{"compound": "monoclinic Pu2 Rb2 Se6 Zr1", "space_group": "C2/m, no. 12", "method": "r2SCAN+rVV10", "absolute value of eQV_zz/h at the zirconium nucleus [MHz]": 3.29, "highest pure quadrupole resonance frequency of zirconium [MHz]": 0.963}
{"compound": "trigonal ordered Cd₀.₅Zn₀.₅Se₀.₅S₀.₅", "space_group": "P3m1, no. 156", "method": "r²SCAN", "average Bader volume of Cd [Å3]": 20.5, "average Bader volume of Zn [Å3]": 14.7, "average Bader volume of Se [Å3]": 32.7, "average Bader volume of S [Å3]": 28.3}
{"compound": "monoclinic Cr4 Mn1", "space_group": "C2/m, no. 12", "method": "r²SCAN", "ΔHf [eV atom⁻¹]": 0.0}
{"compound": "trigonal Al1 In1 O6 Ru1", "space_group": "P3̄1c, no. 163", "method": "r²SCAN", "Curie point [K]": 240, "mean-field transition temperature TMF [K]": 320, "Weiss temperature [K]": 320, "total magnon bandwidth W_mag [meV]": 118}
{"compound": "hexagonal P12 Rh19 Sr5", "space_group": "P6̄2m, no. 189", "method": "r²SCAN", "ΔHf [eV atom⁻¹]": -1.0}
{"compound": "KMnSnCl5", "space_group": "C2/c", "method": "HSE", "calculated band gap [eV]": 3.9}
{"compound": "Li2Ge3I8", "space_group": "C2/m", "method": "r2SCAN+rVV10", "calculated band gap [eV]": 2.4}
{"compound": "Te4O9", "space_group": "R-3", "method": "r2SCAN+rVV10 shifted to the HSE06 gap", "direct-transition absorption onset at α = 1 × 10⁴ cm⁻¹ [eV]": 3.77, "calculated absorption onset relative to the band gap [eV]": 0.19, "direct-transition absorption onset at α = 10 × 10⁴ cm⁻¹ [eV]": 3.89, "direct contribution to the absorption coefficient at 589 nm [per μm]": 0.00, "ideal solar cell efficiency for a 0.5 μm thick absorber with direct absorption only [%]": 0.3}